Calculated properties

compound	space group	case	functional	remark	result
SnGeS2Se2	Pm	sheet, 3 layers	vdW-DF-cx	doubtful	ionization potential (IP) 5.6 eV
HfTiN2	No. 187	-	PBEsol	-	D(E) averaged from about 0.4 eV below to about 0.4 eV above EF 0.273 states/eV per atom
antifluorite Na2Se	No. 225	-	LDA	-	average high-frequency dielectric constant 4.014; n∞ (orientational average) 2.003; ne − no 0.000
CdHgSTe	No. 3	-	PBE	-	a 7.793 Å; length of lattice vector b 4.343 Å; c 10.03 Å
MgSiO3	R32	neutral Mg vacancy, 40-atom cell, from the pure elements	PBEsol	doubtful: it includes the strain energy of another functional's geometry	E_form 8.0 eV
rock salt GaAs	No. 225	-	PBE	doubtful	D(E) averaged from about 0.4 eV below to about 0.4 eV above EF 0.516 states/eV per atom
Ga3Al2Sb5	Cm	neutral Sb vacancy (site 4 of 5), 30-atom cell	LAK	doubtful: the moment doesn't fit the electron count, so bands are partly filled on this k-mesh	net spin magnetic moment per cell 0.667 μ_B; highest spin moment of any atom 0.124 μ_B
CoNi3Si8	Pm-3m	neutral Si-on-Ni antisite, 24-atom cell, from the pure elements	PBE	-	E_form 3.1 eV